1. Hf1 Lu2 O5 [#15]: SevenNet-0 (machine-learned potential) average volume per atom 14 Å³ per atom